DFT results

Task: estimate the HSE12s result for Zr2Ti3VC6 (#123).
Answer: DOS within ~0.4 eV of EF 0.188 states/eV per atom

Q: What does DFT-HSE06 give for a neutral Ti vacancy (site 3 of 3) in NaTi5Se8 (C2/m) (28-atom cell, from the pure elements) (remark: doubtful: it includes the strain energy of another functional's geometry)?
A: The formation enthalpy is 2.3 eV.

Task: estimate the PET-OMAD-S (machine-learned potential) result for the (11-20) surface of Hf3TiBi2P2 (P3m1) (5.6 Å film).
Answer: surface formation energy 1.5 J/m^2

Task: estimate the mBEEF result for a (0 1 0)-oriented surface of AgGa2Al3 (#12) (13.0 Å thick film).
Answer: DOS within ~0.2 eV of EF 0.341 states/eV per atom

Q: What does DFT-r2SCAN give for a (1 1 0)-oriented surface of Ti3Ta2Ru4Co (#99) (4.3 Å thick film)?
A: The nearest-neighbor distance averaged over all atoms is 2.497 angstrom, the slab thickness between the outermost nuclei is 2.228 angstrom and the separation of the closest pair of atoms is 2.345 angstrom.

Q: What does DFT-PBEsol give for the (101) surface of Tl2SeCl2Br4 (I4/m) (11.6 Å film)?
A: The E_vac − E_VBM is 6.6 eV.

Task: estimate the r2SCAN+D3(BJ) result for ordered MoSe1.5Te0.5 (#12).
Answer: volume per atom 22 Å3/atom

Q: What does DFT-PBEsol give for NiSn2 (#62) (remark: without LO-TO splitting)?
A: The highest Γ-point phonon frequency is 227 cm^-1.

Q: What does DFT-HSE06 give for the Al_Ge defect in La2NiGeO6 (#12) (1-in-4 replacement) (remark: not the ground state)?
A: The calculated largest energy gap near the Fermi level is 3.424 eV, the calculated HOMO-LUMO gap is 0.000 eV, the net spin magnetic moment per cell is 7 Bohr magnetons and the maximum local spin moment is 1.681 Bohr magnetons.

Q: What does MGGAC give for a (11-20)-oriented surface of PtB (platinum monoboride) (#164) (4.6 Å thick film)?
A: The calculated Eg is 0.0 eV.

Task: estimate the AM05 result for TiCo2Ni3Al4 (#99).
Answer: E_f -0.6 eV per atom

Q: What does HISS give for a (1 0 0)-oriented surface of Hf2Ti2BiSb (#107) (5.9 Å thick film)?
A: The DOS within ~0.2 eV of EF is 0.701 states/eV per atom.

Q: What does DFT-r2SCAN give for the Al_As^{0} defect (next to 1 Al and 3 Ga) in Ga3AlN2As2 (#6) (simulation box of 32 atoms)?
A: The average outward displacement of the defect's nearest neighbors is -0.088 angstrom and the maximum host-atom displacement Δr_max is 0.573 angstrom.

Q: What does PBEsol+DMFT give for a (11-20)-oriented surface of Cr4AuGaC2 (#187) (5.7 Å thick film)?
A: The maximum dynamically screened moment of a d shell in the paramagnetic state is 2.594 Bohr magnetons and the maximum equal-time d-shell moment is 3.080 Bohr magnetons.

Task: estimate the DD-RSH-CAM result for Cs3Ag3P2 (#166).
Answer: calculated Eg 2.4 eV

Task: estimate the TPSS result for SrTeO4 (strontium tellurate) (#13) (remark: doubtful: it includes the strain energy of another functional's geometry).
Answer: E_f -1.8 eV per atom

Task: estimate the TASK result for the Ti_In defect (site 1 of 3) in ScIn3S6 (#146) (1-in-12 replacement).
Answer: net spin magnetic moment per cell 1 Bohr magnetons and maximum local spin moment 0.869 Bohr magnetons

Task: estimate the DFT-r2SCAN result for the (100) surface of Sr2PbGe2 (Cmmm) (8.1 Å film).
Answer: surface formation energy 0.8 J/m^2

Q: What does HSEsol give for a (1 1 0)-oriented surface of Zr3Au2In (#123) (8.7 Å thick film) (remark: doubtful: it includes the strain energy of another functional's geometry)?
A: The surface formation energy is 1.6 J/m^2.

Q: What does r2SCAN+SOC give for the Pb_Ta defect (site 1 of 2) in HfTa2MoC3 (#160) (1-in-8 replacement)?
A: The DOS within ~0.4 eV of EF is 0.229 states/eV per atom.

Task: estimate the DFT-PBEsol result for a (110) surface slab of NbRh2Al (thickness: approx. 8 Å).
Answer: DOS within ~0.2 eV of EF 0.839 states/eV per atom

Q: What does DFT-HSE06 give for a (11-20)-oriented surface of Co4PdNi (#156) (7.6 Å thick film) (remark: doubtful: the run may have ended in a false, metastable or unconverged electronic or spin state)?
A: The workfunction is 4.4 eV.

Q: What does DFT-HSE06 give for the Ga_Mg^{0} defect in Mg2AgGa8 (#123) (relative to the pure elements, supercell of 33 atoms) (remark: doubtful: it includes the strain energy of another functional's geometry)?
A: The formation enthalpy is 0.6 eV.

Task: estimate the DFT-r2SCAN result for the Au_Mo defect in A15 trimolybdenum silicide (1-in-24 replacement).
Answer: lattice parameter a 4.897 angstrom, mean distance between the dopant and its 14 nearest neighbours 2.875 angstrom and change in average atomic volume 0.745 %